Crystal, Case, Theory, Remark, Thermodynamic energy threshold E_thr at 0 K [eV]
the gas-phase dissociative electron attachment e⁻ + ScH(NMe2)2 → ScH(NMe2)⁻ + NMe2, -, B2GP-PLYP-D3(BJ)//ωB97X-D3(BJ), not checked against measurements, 3.33
gas-phase dissociative ionization e⁻ + TiCl3(dmae) → TiCl2(dmae)⁺ + Cl + 2 e⁻, dmae: 2-dimethylaminoethoxo, B2GP-PLYP-D3(BJ)//ωB97X-D3(BJ), not checked against measurements, 10.15
the gas-phase dissociative electron attachment e⁻ + YPhCl2 → YCl2⁻ + Ph, -, PBE0-D3(BJ)//ωB97X-D3(BJ), not checked against measurements, 1.96
gas-phase dissociative electron attachment e⁻ + WCp(NO) → WCp + NO⁻, -, CCSD(T)//ωB97X-D3(BJ), not checked against measurements; some of this molecule's thresholds have a large triples correction; a ground state's spin is unsure; a structure keeps a stray imaginary mode, 3.80
gas-phase dissociative electron attachment e⁻ + MnCp(CO)2(NCMe) → MnCp(CO)2⁻ + MeCN, NCMe: acetonitrile, r²SCAN-D4//ωB97X-D3(BJ), not checked against measurements; the double hybrid and the other functionals disagree, -0.21